Relaxed structures from a DFT study of Ni on Ga's site at the perfect basal screw dislocation in GaN (P63mc)

They can include metastable forms and reference structures, such as a clean host or a free molecule. Learned potentials proposed many of the starting structures, and made any amorphous part.

The defect in the dipole's cell (Ga287N288Ni, net moment 3 μB), relaxed in r2SCAN:
576
Lattice="16.6421 -15.5336 1.5917 16.5744 15.5336 -1.592 0 0 12.7345" pbc="T T T"
N 23.269 7.434 -0.692
Ga 10.365 8.082 -0.625
N 12.207 7.449 -0.473
Ga 21.433 8.088 -0.517
N 21.437 10.042 -0.496
Ga 12.21 10.669 -0.487
N 21.428 4.872 -0.405
Ga 12.22 5.499 -0.416
N 17.737 7.458 -0.407
Ga 15.897 8.092 -0.398
N 15.9 10.042 -0.402
Ga 17.738 10.68 -0.397
N 15.905 4.865 -0.312
Ga 17.74 5.509 -0.322
N 17.734 12.631 -0.323
Ga 15.895 13.266 -0.299
N 12.205 2.262 -0.182
Ga 21.396 2.922 -0.236
N 17.724 2.274 -0.132
Ga 15.892 2.915 -0.143
N 15.929 -0.318 0.14
Ga 17.758 0.328 0.117
N 21.44 -0.328 0.215
Ga 12.241 0.316 0.182
N 3.859 2.274 0.208
Ga 29.732 2.912 0.186
N 17.769 -2.903 0.327
Ga 15.93 -2.268 0.301
Ga 23.246 0.342 0.305
N 25.997 2.245 0.347
N 12.246 -2.919 0.39
Ga 21.46 -2.276 0.426
N 10.43 -0.325 0.378
Ga 10.413 -2.27 0.532
N 23.298 -2.897 0.638
Ga 7.61 2.903 0.563
N 7.613 4.852 0.613
Ga 26.049 5.489 0.622
N 10.404 -5.501 0.651
Ga 23.309 -4.851 0.66
N 27.013 -5.5 0.942
Ga 6.701 -4.85 0.936
Ga 24.201 8.08 0.879
N 6.691 -2.895 0.964
Ga 24.215 2.901 1.016
N 24.22 4.849 0.977
Ga 9.444 5.489 0.966
N 9.431 7.442 0.953
Ga 27.02 -2.269 1.061
N 20.501 7.46 1.09
Ga 13.134 8.086 1.126
N 13.138 10.035 1.11
Ga 20.505 10.678 1.112
N 28.853 -2.918 1.203
Ga 4.854 -2.272 1.174
N 27.035 -0.324 1.213
N 9.393 2.247 1.245
N 13.147 4.859 1.2
Ga 20.501 5.511 1.188
N 14.975 7.453 1.194
Ga 18.661 8.095 1.177
N 18.664 10.045 1.186
Ga 14.975 10.675 1.192
Ga 6.645 0.349 1.318
N 18.664 4.872 1.276
Ga 14.982 5.503 1.267
N 14.974 12.625 1.277
Ga 18.658 13.267 1.276
N 4.838 -0.32 1.39
Ga 28.846 0.317 1.409
N 20.463 2.271 1.397
Ga 13.136 2.911 1.401
Ga 18.643 2.922 1.44
N 32.535 -0.317 1.453
Ga 1.147 0.328 1.479
N 14.969 2.27 1.465
N 14.994 -13.262 1.719
N 18.683 -0.317 1.737
Ga 15.001 0.321 1.714
Ga 18.678 -12.612 1.751
N 13.176 -0.324 1.789
Ga 20.507 0.336 1.756
N 28.81 2.262 1.772
Ga 4.794 2.926 1.84
N 18.697 -10.662 1.911
Ga 15.013 -10.032 1.918
N 15.009 -2.909 1.909
Ga 18.691 -2.267 1.913
Ga 26.984 2.907 1.937
N 13.177 -10.675 1.982
Ga 20.534 -10.021 1.999
N 15.008 -8.081 1.992
Ga 18.694 -7.439 2.009
N 18.697 -5.489 2.002
Ga 15.009 -4.859 1.994
N 20.529 -2.905 2.019
Ga 13.171 -2.273 1.956
N 24.293 -0.318 2.034
Ga 9.446 0.318 1.961
N 6.589 2.241 2.026
N 20.534 -8.073 2.097
Ga 13.167 -7.448 2.058
N 13.172 -5.499 2.074
Ga 20.538 -4.856 2.076
N 9.464 -8.092 2.231
N 9.463 -2.908 2.166
Ga 24.248 -2.26 2.239
N 26.995 4.851 2.174
Ga 6.663 5.489 2.194
Ga 24.236 -7.45 2.304
N 24.242 -5.495 2.274
Ga 9.472 -4.859 2.256
N 7.634 -5.497 2.505
Ga 26.081 -4.859 2.521
Ga 7.641 -2.257 2.545
N 23.269 7.441 2.494
N 26.072 -2.909 2.612
N 10.389 4.85 2.599
Ga 23.271 5.486 2.58
Ga 10.366 8.082 2.559
N 12.207 7.449 2.71
Ga 21.432 8.09 2.666
N 21.436 10.043 2.688
Ga 12.21 10.668 2.697
N 3.922 -2.903 2.765
Ga 29.778 -2.272 2.821
N 7.688 -0.313 2.757
Ga 26.052 0.318 2.814
N 23.196 2.238 2.762
Ga 10.378 2.906 2.835
N 21.43 4.874 2.778
Ga 12.22 5.499 2.768
N 17.738 7.458 2.776
Ga 15.898 8.091 2.786
N 15.9 10.041 2.782
Ga 17.739 10.68 2.787
Ga 21.403 2.923 2.945
N 15.905 4.865 2.872
Ga 17.741 5.509 2.862
N 17.735 12.631 2.86
Ga 15.896 13.266 2.885
N 2.077 -0.316 3.046
N 29.783 -0.323 2.985
Ga 3.901 0.339 3.031
N 12.205 2.262 3.003
Ga 15.892 2.915 3.042
Ga 31.608 0.322 3.063
N 17.723 2.274 3.055
N 17.755 -13.259 3.319
Ga 15.922 -12.619 3.326
N 15.928 -0.318 3.324
Ga 17.756 0.328 3.303
N 21.445 -0.321 3.396
Ga 12.241 0.317 3.366
N 3.859 2.274 3.391
Ga 29.744 2.912 3.372
N 15.937 -10.669 3.496
Ga 17.773 -10.025 3.509
N 17.768 -2.903 3.513
Ga 15.93 -2.268 3.486
Ga 23.252 0.349 3.473
N 26.002 2.248 3.528
N 21.463 -10.657 3.593
Ga 12.252 -10.034 3.598
N 17.771 -8.076 3.594
Ga 15.931 -7.442 3.584
N 15.934 -5.493 3.588
Ga 17.772 -4.854 3.585
N 12.246 -2.918 3.574
Ga 21.462 -2.272 3.609
N 10.43 -0.325 3.562
N 12.24 -8.084 3.658
Ga 21.465 -7.442 3.704
N 21.47 -5.49 3.685
Ga 12.244 -4.865 3.672
Ga 10.413 -2.269 3.716
Ga 7.61 2.903 3.747
Ga 10.399 -7.451 3.808
N 10.404 -5.499 3.835
Ga 23.309 -4.85 3.844
N 23.298 -2.895 3.82
N 7.613 4.852 3.796
Ga 26.052 5.491 3.807
N 23.302 -8.091 3.875
N 27.013 -5.5 4.125
Ga 6.701 -4.85 4.119
N 6.691 -2.894 4.147
Ga 9.444 5.489 4.15
N 9.431 7.442 4.137
Ga 24.202 8.085 4.063
Ga 27.021 -2.27 4.244
Ga 24.222 2.905 4.214
N 24.223 4.854 4.162
N 20.501 7.461 4.273
Ga 13.135 8.086 4.309
N 13.138 10.035 4.294
Ga 20.505 10.679 4.296
N 28.854 -2.919 4.386
Ga 4.854 -2.272 4.357
N 27.038 -0.325 4.395
N 9.393 2.247 4.429
N 13.148 4.859 4.384
Ga 20.502 5.512 4.371
N 14.975 7.453 4.377
Ga 18.661 8.095 4.361
N 18.664 10.045 4.37
Ga 14.975 10.675 4.376
Ga 6.644 0.35 4.501
N 18.665 4.872 4.46
Ga 14.982 5.502 4.451
N 14.975 12.624 4.461
Ga 18.658 13.267 4.46
N 4.838 -0.32 4.574
N 32.536 -0.318 4.638
Ga 28.849 0.317 4.592
N 14.97 2.271 4.65
N 20.471 2.275 4.58
Ga 13.136 2.912 4.585
Ga 18.648 2.922 4.623
Ga 1.148 0.328 4.663
N 15.002 -13.263 4.904
Ga 18.678 -12.612 4.934
N 18.687 -0.316 4.92
Ga 15.001 0.322 4.899
Ga 20.511 0.339 4.939
N 13.177 -0.323 4.974
N 28.816 2.262 4.954
Ga 4.794 2.926 5.024
N 18.697 -10.661 5.094
Ga 15.015 -10.031 5.102
N 15.009 -2.909 5.093
Ga 13.171 -2.272 5.14
Ga 18.693 -2.266 5.096
Ga 9.446 0.318 5.145
Ga 26.991 2.91 5.116
N 13.181 -10.674 5.165
Ga 20.534 -10.021 5.183
N 15.009 -8.08 5.176
Ga 13.169 -7.447 5.242
Ga 18.695 -7.438 5.193
N 18.698 -5.488 5.185
Ga 15.01 -4.858 5.178
N 20.531 -2.901 5.202
N 24.294 -0.311 5.216
N 6.589 2.242 5.209
N 20.534 -8.072 5.281
N 13.172 -5.498 5.258
Ga 20.539 -4.854 5.26
N 9.464 -2.906 5.349
N 9.465 -8.09 5.414
Ga 9.472 -4.857 5.44
Ga 24.249 -2.256 5.421
N 26.999 4.853 5.357
Ga 6.663 5.489 5.378
Ga 24.236 -7.449 5.488
N 24.242 -5.493 5.457
N 7.635 -5.493 5.689
Ga 26.08 -4.858 5.704
Ga 7.64 -2.257 5.729
N 23.269 7.446 5.676
Ga 10.365 8.083 5.743
N 26.072 -2.908 5.794
N 10.389 4.85 5.782
Ga 23.273 5.493 5.763
Ga 21.432 8.093 5.85
N 3.922 -2.902 5.949
N 7.687 -0.313 5.941
N 23.203 2.244 5.947
N 12.206 7.45 5.894
N 21.436 10.045 5.871
Ga 12.21 10.668 5.881
Ga 29.779 -2.273 6.004
Ga 26.055 0.321 5.992
Ga 10.378 2.907 6.019
N 21.432 4.878 5.962
Ga 12.22 5.499 5.952
Ga 17.741 5.508 6.045
N 17.738 7.458 5.96
Ga 15.898 8.091 5.969
N 15.9 10.041 5.966
Ga 17.738 10.68 5.97
N 17.734 12.631 6.044
Ga 21.409 2.928 6.13
N 15.906 4.864 6.056
Ga 15.895 13.266 6.069
N 2.077 -0.316 6.23
N 29.784 -0.324 6.169
Ga 3.901 0.339 6.215
Ga 31.609 0.321 6.247
N 12.205 2.262 6.186
N 17.73 2.275 6.24
Ga 15.896 2.915 6.227
N 17.758 -13.259 6.504
Ga 15.927 -12.618 6.511
N 15.931 -0.317 6.508
Ga 17.761 0.328 6.487
N 21.449 -0.317 6.58
Ga 12.241 0.317 6.55
N 3.859 2.274 6.575
Ga 29.747 2.913 6.555
N 15.939 -10.669 6.68
Ga 17.774 -10.025 6.692
N 17.771 -2.901 6.697
Ga 15.931 -2.267 6.669
N 10.43 -0.324 6.746
Ga 23.257 0.354 6.66
N 26.008 2.25 6.703
N 21.463 -10.657 6.776
Ga 12.255 -10.033 6.781
N 12.241 -8.083 6.841
N 17.772 -8.075 6.778
Ga 15.932 -7.442 6.767
N 15.935 -5.492 6.772
Ga 17.774 -4.852 6.769
N 12.246 -2.918 6.758
Ga 21.464 -2.267 6.793
Ga 21.466 -7.44 6.888
N 21.47 -5.487 6.869
Ga 12.245 -4.865 6.856
Ga 10.413 -2.269 6.9
Ga 7.609 2.903 6.93
Ga 10.4 -7.449 6.991
N 10.405 -5.498 7.019
Ga 23.31 -4.846 7.027
N 23.301 -2.89 7.004
N 7.613 4.853 6.98
Ga 26.056 5.494 6.989
N 23.302 -8.09 7.058
Ga 24.203 8.086 7.247
N 27.012 -5.499 7.309
Ga 6.701 -4.848 7.304
N 6.691 -2.893 7.331
N 24.226 4.861 7.341
Ga 9.444 5.49 7.333
N 9.431 7.442 7.32
Ga 27.02 -2.271 7.425
Ga 24.237 2.917 7.396
Ga 4.854 -2.271 7.541
N 20.5 7.462 7.456
Ga 13.134 8.086 7.493
Ga 18.661 8.096 7.545
N 13.137 10.035 7.478
Ga 20.505 10.68 7.48
N 28.853 -2.918 7.57
N 27.038 -0.327 7.573
N 9.393 2.248 7.612
N 13.147 4.859 7.568
N 18.666 4.872 7.643
Ga 14.982 5.503 7.634
Ga 20.502 5.514 7.554
N 14.975 7.453 7.561
N 18.664 10.046 7.553
Ga 14.975 10.675 7.559
N 14.973 12.625 7.645
Ga 18.658 13.268 7.644
Ga 6.644 0.35 7.685
N 4.838 -0.32 7.757
N 32.535 -0.318 7.823
Ga 1.147 0.328 7.848
Ga 28.849 0.315 7.774
N 14.969 2.271 7.832
N 20.484 2.279 7.769
Ga 13.136 2.912 7.768
Ga 18.654 2.922 7.809
N 15.004 -13.264 8.088
Ga 18.679 -12.612 8.118
N 18.694 -0.312 8.105
Ga 15.001 0.322 8.082
Ga 20.522 0.342 8.128
N 28.819 2.26 8.135
N 13.177 -0.323 8.157
Ga 4.794 2.926 8.207
N 13.182 -10.674 8.349
N 18.698 -10.661 8.279
Ga 15.017 -10.03 8.286
N 15.009 -2.909 8.276
Ga 13.171 -2.272 8.323
Ga 18.696 -2.263 8.28
Ga 9.445 0.318 8.329
Ga 26.996 2.907 8.292
Ga 20.534 -10.021 8.366
N 15.009 -8.08 8.359
Ga 13.169 -7.447 8.426
Ga 18.696 -7.437 8.377
N 13.172 -5.498 8.442
N 18.7 -5.486 8.369
Ga 15.01 -4.858 8.362
Ga 20.54 -4.85 8.444
N 20.534 -2.896 8.387
N 24.288 -0.299 8.409
N 6.589 2.242 8.393
N 20.535 -8.072 8.464
N 9.464 -2.906 8.533
N 26.999 4.848 8.538
N 9.466 -8.088 8.597
N 24.242 -5.493 8.64
Ga 9.473 -4.857 8.624
Ga 24.245 -2.248 8.607
Ga 6.663 5.489 8.561
Ga 24.236 -7.448 8.671
N 7.635 -5.493 8.873
Ga 26.079 -4.855 8.887
Ga 7.641 -2.257 8.913
Ga 23.274 5.488 8.947
N 23.268 7.445 8.858
Ga 10.365 8.083 8.926
N 26.069 -2.903 8.978
N 10.389 4.85 8.966
Ga 21.432 8.092 9.033
N 3.921 -2.902 9.133
N 7.687 -0.313 9.124
N 23.227 2.268 9.129
N 21.429 4.882 9.145
Ga 12.22 5.5 9.135
N 12.206 7.45 9.077
N 17.738 7.459 9.143
N 15.9 10.042 9.149
N 21.436 10.045 9.055
Ga 12.209 10.669 9.064
Ga 29.777 -2.272 9.189
Ga 26.055 0.318 9.168
Ga 10.378 2.907 9.202
N 15.905 4.865 9.239
Ga 17.741 5.509 9.229
Ga 15.897 8.092 9.153
Ga 17.738 10.681 9.154
N 17.734 12.631 9.228
Ga 21.413 2.939 9.325
Ga 15.895 13.266 9.253
N 2.076 -0.316 9.414
N 29.78 -0.323 9.354
Ga 3.901 0.339 9.398
Ga 31.605 0.322 9.432
N 12.205 2.262 9.369
N 17.726 2.275 9.419
Ga 15.894 2.915 9.408
N 17.756 -13.259 9.688
Ga 15.924 -12.619 9.697
N 15.931 -0.317 9.691
Ga 12.241 0.317 9.733
Ga 17.76 0.329 9.669
Ga 29.738 2.911 9.743
N 21.468 -0.305 9.769
N 3.859 2.274 9.759
N 15.938 -10.669 9.865
Ga 17.774 -10.025 9.876
N 12.246 -2.918 9.941
N 17.77 -2.902 9.879
Ga 15.931 -2.267 9.853
N 10.43 -0.325 9.929
Ga 23.285 0.369 9.886
N 26 2.239 9.868
N 21.463 -10.657 9.96
Ga 12.255 -10.034 9.965
N 12.241 -8.084 10.025
N 17.772 -8.075 9.961
Ga 15.932 -7.442 9.951
N 15.935 -5.492 9.955
Ga 12.244 -4.865 10.039
Ga 17.773 -4.852 9.952
Ga 21.469 -2.261 9.978
Ga 21.466 -7.442 10.071
N 21.471 -5.489 10.051
Ga 10.413 -2.269 10.084
Ga 7.61 2.903 10.114
N 23.302 -8.091 10.241
Ga 10.4 -7.451 10.176
N 10.405 -5.499 10.203
Ga 23.309 -4.848 10.21
N 23.301 -2.893 10.187
N 7.613 4.852 10.163
Ga 26.047 5.482 10.17
Ga 24.202 8.081 10.43
N 27.012 -5.499 10.492
Ga 6.701 -4.849 10.488
N 6.691 -2.894 10.515
N 24.219 4.847 10.517
Ga 9.444 5.489 10.517
N 9.431 7.442 10.504
Ga 27.018 -2.267 10.611
Ni 24.222 2.894 10.591
N 20.5 7.462 10.64
Ga 4.854 -2.272 10.725
Ga 20.501 5.514 10.74
N 14.975 7.453 10.744
Ga 13.134 8.087 10.676
Ga 18.661 8.096 10.728
N 13.137 10.035 10.661
N 18.664 10.046 10.737
Ga 14.975 10.676 10.743
Ga 20.505 10.678 10.664
N 28.851 -2.917 10.754
N 27.03 -0.32 10.762
N 9.393 2.247 10.796
N 13.147 4.859 10.751
N 18.664 4.873 10.827
Ga 14.982 5.503 10.817
N 14.973 12.625 10.828
Ga 18.658 13.267 10.828
N 4.838 -0.32 10.941
Ga 6.644 0.349 10.869
N 20.468 2.276 10.942
N 32.534 -0.318 11.005
Ga 1.147 0.328 11.031
Ga 28.841 0.32 10.96
N 14.969 2.27 11.015
Ga 13.136 2.912 10.951
Ga 18.646 2.923 10.989
N 14.998 -13.263 11.273
Ga 18.678 -12.612 11.302
N 13.176 -0.323 11.34
N 18.689 -0.315 11.286
Ga 15.001 0.322 11.264
Ga 20.514 0.34 11.307
N 28.79 2.266 11.319
Ga 4.794 2.926 11.391
N 13.18 -10.675 11.534
N 18.697 -10.662 11.462
Ga 15.015 -10.031 11.47
N 15.009 -8.081 11.543
Ga 15.01 -4.859 11.545
N 15.009 -2.909 11.46
Ga 13.171 -2.272 11.507
Ga 18.694 -2.266 11.463
Ga 9.445 0.318 11.512
Ga 26.949 2.911 11.48
Ga 20.534 -10.021 11.55
N 20.534 -8.073 11.647
Ga 13.168 -7.448 11.61
Ga 18.695 -7.438 11.56
N 13.172 -5.499 11.626
N 18.698 -5.488 11.552
Ga 20.539 -4.854 11.625
N 20.532 -2.901 11.565
N 24.293 -0.319 11.596
N 6.589 2.241 11.576
N 9.463 -2.907 11.717
N 26.992 4.851 11.724
Ga 6.663 5.489 11.745
N 9.464 -8.094 11.78
N 24.242 -5.494 11.824
Ga 9.472 -4.858 11.808
Ga 24.248 -2.262 11.792
Ga 24.236 -7.449 11.855
N 7.634 -5.496 12.057
Ga 26.081 -4.858 12.071
Ga 7.64 -2.257 12.096
N 10.389 4.85 12.149
Ga 23.273 5.471 12.125
N 26.072 -2.908 12.163
N 3.922 -2.902 12.316
N 7.687 -0.313 12.308
N 23.174 2.214 12.328
Ga 29.776 -2.27 12.371
Ga 26.048 0.321 12.367
Ga 10.378 2.906 12.385
N 29.779 -0.321 12.535
N 2.077 -0.316 12.597
Ga 3.901 0.339 12.582
Ga 31.605 0.323 12.614
N 17.755 -13.259 12.872
Ga 15.923 -12.619 12.88
N 15.938 -10.669 13.048
N 21.463 -10.657 13.143
Ga 12.249 -10.036 13.148
Ga 17.773 -10.025 13.06
N 17.771 -8.076 13.145
Ga 15.931 -7.443 13.135
N 15.934 -5.493 13.138
Ga 17.773 -4.854 13.135
N 12.239 -8.085 13.208
N 21.469 -5.49 13.235
Ga 12.244 -4.866 13.223
Ga 21.465 -7.443 13.254
N 23.302 -8.091 13.425
Ga 10.398 -7.454 13.359
